DFT results

Within DFT (PBEsol), NbRuIr$_{2}$ (P4/mmm, #123) (remark: without LO-TO splitting) is found to have a top optical phonon of 190 cm-1.
Within PET-OMat-S (machine-learned potential), GdMnRuSn$_{2}$ (I$\bar{4}$m2, #119) (remark: without LO-TO splitting) is found to have a top optical phonon of 225 cm-1.
Ba5Sn (P4/mmm) was studied in DFT (PBEsol) (remark: without LO-TO splitting), where its top optical phonon equals 118 cm-1.
Within DFT (r2SCAN), TiTa$_{2}$NiSi$_{4}$ (Pmm2, #25) (remark: doubtful: it relaxed to a cell whose proportions differ from the given one's by over 8%; without LO-TO splitting) is found to have a top optical phonon of 417 cm-1.
Within DFT (r2SCAN), Mn$_{2}$Fe$_{4}$SiGe (P4/mmm, #123) (remark: doubtful: it relaxed to a cell whose proportions differ from the given one's by over 8%; without LO-TO splitting) is found to have a top optical phonon of 351 cm-1.
W$_{2}$Ru$_{5}$Ni (Amm2, #38) was studied in PET-OMat-S (machine-learned potential) (remark: without LO-TO splitting), where its top optical phonon equals 257 cm-1.
Within rev-vdW-DF2, SbPOCl8 (Pnma) (at 1.5 GPa) (remark: without LO-TO splitting) is found to have a top optical phonon of 1105 cm-1.
Within SevenNet-l3i5 (machine-learned potential), GeCO4 (I-4) (remark: without LO-TO splitting) is found to have a top optical phonon of 944 cm-1.
SrLaNaSTe$_{2}$ (Cmcm, #63) was studied in PET-OMAD-S (machine-learned potential) (remark: without LO-TO splitting), where its top optical phonon equals 269 cm-1.
Within PET-OMat-S (machine-learned potential), ZnCu$_{2}$Al$_{2}$Se$_{6}$ (P1, #1) (remark: without LO-TO splitting) is found to have a top optical phonon of 347 cm-1.
Within DFT (PBEsol), SrCu2NiF8 (P2/m) (remark: not the ground state; without LO-TO splitting) is found to have a top optical phonon of 478 cm-1.
InAl$_{7}$N$_{2}$Sb$_{6}$ (Pmm2, #25) was studied in PET-OMAD-S (machine-learned potential) (remark: without LO-TO splitting), where its top optical phonon equals 614 cm-1.